Simulation summary

Compound, Symmetry, Case, Functional, Remark, Result
the reaction Sc(acac)2* → Sc(acac)* + acac* on Sc/Si-terminated ScSi(010) (axes c < a < b), -, acac: acetylacetonate, harmonic transition-state theory on optB88-vdW//rev-vdW-DF2, "the same calculation in rev-vdW-DF2 missed its lab check on barriers; the program warned about an electronic state; only an estimate, as no saddle converged", log10 of the rate constant of the forward reaction in s⁻¹ at 200 °C -8.8; log10 of the rate constant of the forward reaction in s⁻¹ at 300 °C -5.0; log10 of the rate constant of the forward reaction in s⁻¹ at 400 °C -2.3; base-10 logarithm of the per-site reverse rate constant in s⁻¹ at 300 °C and unit coverages 11.5
near-interface O vacancy in SiO₂/4H-SiC(112̄0), -, "1.7 Å into the amorphous SiO2 from interface 2, at a site bonded to 2 Si", DFT-HSE06, one site in one model; one charge is only metastable; this method missed its lab check, "ε_vert(-1 → 0) − E_VBM of 4H-SiC 2.66 eV; reorganization energy in the final charge state, q = -1 → 0 0.80 eV; mass-weighted atomic displacement on charge capture or emission, ΔQ (0/-1) 1.9 amu^½ Å"
the reaction CH2NH* → CHNH* + H* on Ni-terminated δ-Ni2Si(100) (axes b < a < c), -, -, harmonic transition-state theory on optB88-vdW//rev-vdW-DF2, the same calculation in rev-vdW-DF2 missed its lab check on barriers, log10 of the rate constant of the forward reaction in s⁻¹ at 200 °C 8.8; log10 of the rate constant of the forward reaction in s⁻¹ at 300 °C 9.6; log10 of the rate constant of the forward reaction in s⁻¹ at 400 °C 10.2; base-10 logarithm of the per-site reverse rate constant in s⁻¹ at 300 °C and unit coverages 9.1; common logarithm of the reaction probability per molecule striking the surface from the gas at 300 °C 0.0
VP₂, C2/m, -, optB88-vdW//rev-vdW-DF2, not checked against measurements, formation energy per atom (from solid V and black phosphorus) -0.60 eV per atom
fourth intermediate in the aqueous cleavage of the Si-N bond of Si(NH2)2F-NHSiH3 (a cluster model of silicon nitride) by two HF, -, "3 further explicit waters, etchant at 1 mol/L, its parts already together, associative path; at this point: adduct", ωB97M-V/SMD//B3LYP-D4, -, Si–N(leaving group) Wiberg bond index 0.43; q_IAO(central Si) 1.88 e; IAO partial charge of the leaving nitrogen atom -0.92 e
a-Ga₂O₃, -, "O atom (neighbours Ga at 1.90 Å (which has 5 O), Ga at 1.93 Å (5 O), Ga at 2.00 Å (5 O)), defect-free, quenched sample 1, 1 eV broadening, energy scale calibrated to ZnO's measured peak", r2SCAN with a full core hole, such values missed their lab check; a learned potential made the glass, leading-edge position of the O K-edge XAS at σ_abs = 0.25 Mb 532.42 eV; intensity-weighted mean energy of the O K-edge absorption (528–548 eV) 538.69 eV; O K-edge XAS peak position (1st of 4 peaks) 534.2 eV; hν at the 2nd of 4 O K-edge absorption maxima 538.6 eV; energy position of peak 3 of 4 in the O K-edge absorption spectrum 542.5 eV; O K-edge NEXAFS peak position (4th of 4) 547.1 eV
β-Si3N4(10-10) with 4.5 NH2 and 4.5 NH per nm², -, "reaction N-H* + SiMe3(NMe2) → N-SiMe3* + HNMe2 (first ligand exchange), 1.32 nm² cell", rev-vdW-DF2//r2SCAN+rVV10, r2SCAN+rVV10 missed its lab check on barriers, activation energy from the adsorbed state 1.78 eV; ETS relative to separated reactants 1.13 eV; reverse barrier from the adsorbed products 1.55 eV; effective energy barrier including the desorption step (largest climb from any state to any later state) 1.78 eV
"surface reaction HCO_ads → CO_ads + H_ads on NiAl(110), Al/Ni termination", -, -, rev-vdW-DF2, this method missed its lab check, forward activation barrier from the adsorbed reactant 0.85 eV
amorphous InGaZnO4 of low density (5.24 g/cm³), -, "Ga atom (bonded to 5 O; 3.86 Å from the defect) at an O vacancy (charge 0; the missing O was bonded to 1 Ga and 2 Zn; nearest metals Zn at 1.4 Å, Zn at 1.6 Å, Ga at 1.6 Å, Zn at 3.5 Å and Ga at 3.6 Å)", DFT-r2SCAN, not checked against measurements; a learned potential made the glass; with the core hole its sign may differ, initial-state ΔBE(Ga 1s) vs. the Ga mean in the defect-free film -0.02 eV; initial-state chemical shift of the Ga 1s XPS binding energy from the same atom's defect-free value 0.00 eV
α-quartz SiO₂, -, "interstitial Li atom, charge 0, spin 1/2, about C1 symmetry, nucleus: O with 2 Si at 1.60 to 1.65 Å, 1.65 Å from the atom with the most spin", DFT-HSE06, this charge is never the stable one; its structure isn't quite that of the measured centre, p-orbital spin population in the atom's PAW sphere 0.013 electrons
gas-phase reaction between TaI₅ and CH₃ yielding TaI₄ and CH₃I by abstraction, -, -, PBE0-D3(BJ)//ωB97X-D3(BJ), the same calculation in ωB97M-V missed its lab check on activation energies; strong spin-orbit coupling is left out, "Δ‡H at 298 K (doublet PES, referenced to separated reactants) -3.9 kJ/mol"
free-standing (100) slab of antipolar orthorhombic (Pbca) ZrO₂ with 6 cation layers, -, "indexed on a 10.1 × 5.3 × 5.1 Å cell, with 2 H2O taken up on each face per 27 Å² cell", HSE06 on r2SCAN+rVV10 geometries, not checked against measurements; sensitive to the arrangement of H, "absolute electrostatic potential energy difference between the vacuum regions on either side of the slab 0.00 eV; ΔIP vs. bare film (bulk VBM reference, mean of both surfaces) -0.41 eV"
Si, Fd3̄m, "periodically ordered alloy containing 1 Ge_Si per 32 Si lattice sites, neutral Si31Ge cell of symmetry I-43m, in shear on (111) along [11-2], other stresses relaxed", DFT-r2SCAN, -, separation of the silicon–germanium neighbours most extended by the load when sheared to 17.5% strain 2.433 Å; separation of the silicon–germanium neighbours most extended by the load when sheared to 21% strain 2.439 Å; separation of the silicon–germanium neighbours most extended by the load when sheared to 24.5% strain 2.446 Å; separation of the silicon–germanium neighbours most extended by the load when sheared to 28% strain 2.455 Å; separation of the silicon–germanium neighbours most extended by the load when sheared to 31.5% strain 2.464 Å; separation of the silicon–germanium neighbours most extended by the load when sheared to 33.2% strain 2.469 Å
Ge (Fd-3m) doped with 1.56 at.% substitutional Si (6.8×10²⁰ cm⁻³), -, "periodic array of neutral dopants, at the undoped r2SCAN lattice", DFT-r2SCAN, not checked against measurements, calculated shift in band-gap energy when only the dopants' lattice strain is included 0.007 eV
a-In–Ga–Zn–O with cation ratio In:Ga:Zn = 2:2:1, -, "O atom (neighbours Ga at 1.88 Å (which has 4 O), In at 2.09 Å (5 O), In at 2.18 Å (6 O)), defect-free, quenched sample 1, 1 eV broadening, energy scale calibrated to ZnO's measured peak", LAK with a full core hole on r2SCAN geometries, not checked against measurements; a learned potential made the glass, "X-ray absorption cross-section σ at O K-edge peak 1 of 2 1.01 Mb; σ_peak (O K-edge, 2nd of 2 peaks) 0.88 Mb"
MoH₂* → MoH* + H* on the Si-terminated (101̄1) surface of hexagonal MoSi₂, -, -, optB88-vdW//rev-vdW-DF2, "the same calculation in rev-vdW-DF2 missed its lab check; the surface itself rearranges; an adsorbed atom has sunk below the surface; the barrier may be far too high, as the path may not begin at the reactant's lowest pose", forward activation barrier from the adsorbed reactant 0.40 eV
MgO, -, "substitutional Ce impurity at the Mg site, charge +2", DFT-r2SCAN, -, on-site IFC of Ce (isotropic) 28.2 eV/Å²
substitutional Hg at the Σ5(210)[001] symmetric tilt grain boundary in fcc Al, -, "one Hg atom per 0.18 nm² of boundary, pulled along its normal at 0 K with the lateral lattice held, 32-site bicrystal 4.0 Å across at its narrowest with boundaries 15 Å apart, strain counted from the clean bicrystal's length, tension positive", DFT-PBEsol, -, axial stress at an applied strain of 0% -2.1 GPa; axial stress at an applied strain of 3% 1.1 GPa; axial stress at an applied strain of 6% 3.6 GPa; axial stress at an applied strain of 9% 5.5 GPa; axial stress at an applied strain of 12% 7.0 GPa; axial stress at an applied strain of 15% 7.8 GPa
HCl adsorption complex on clean Rh(111), -, "coverage 1.01 per nm², intact", r2SCAN+rVV10, "at best metastable, as a reacted form is lower in r2SCAN+rVV10", shortest adsorbate–surface Cl–Rh distance 2.52 Å; maximum adsorption-induced Cl–H bond length change 0.017 Å
gaseous AlH2(NHtBu)⁺, -, "doublet, cation of: (tert-butylamido)dihydridoaluminium", ωB97X-D3(BJ), -, Al(center)–H(ligand) distance 1.562 Å; R_Al–N 1.927 Å; H–Al–H interatomic angle 138 °; θ(H–Al–N) 111 °
bare Co(0001), -, "S atom (in CH3O2S; bonded to 2 O and C, and to Co of the surface) of reacted MeSO3H (split into CH3O2S (on Co) and OH (on Co)), coverage 1.19 per nm²", r2SCAN ΔSCF on r2SCAN+rVV10 geometries, not checked against measurements; other products may be lower, "core-level S 2p3/2 binding-energy shift (relative to S bonded to 3 O and C in gaseous MeSO3H, after adding the adsorbate-free surface's work function) -3.72 eV; initial-state part of the S 2p3/2 shift (relative to S bonded to 3 O and C in gaseous MeSO3H, after adding the adsorbate-free surface's work function) -0.47 eV; final-state (screening) part of the S 2p3/2 shift (relative to S bonded to 3 O and C in gaseous MeSO3H, after adding the adsorbate-free surface's work function) -3.25 eV"
gas-phase electron-impact dissociative ionization e + SO(OH) → SO⁺ + OH + 2e, -, -, r2SCAN-D4//ωB97X-D3(BJ), not checked against measurements, thermodynamic threshold (T = 0 K) 13.39 eV
amorphous In-Ga oxide (In:Ga = 1:1), -, "O atom (bonded to 1 In and 2 Ga at 1.87 to 2.24 Å), defect-free, quenched sample 3", DFT-r2SCAN, such values missed their lab check; a learned potential made the glass, C_Q (e²qQ/h) of ¹⁷O 5.57 MHz; electric field gradient asymmetry parameter 0.50
a-In–Ga–Zn–O with cation ratio In:Ga:Zn = 5:1:6, -, "Zn atom (bonded to 4 O; 3.44 Å from the defect) at interstitial H (charge -1; as H on metal; nearest metals In at 1.8 Å, Zn at 2.2 Å, Zn at 2.5 Å, Zn at 3.2 Å and In at 3.3 Å)", DFT-r2SCAN, such values missed their lab check; a learned potential made the glass; usually not the lowest form at this charge, electric quadrupole interaction constant C_Q(⁶⁷Zn) 39.8 MHz; electric field gradient asymmetry parameter 0.46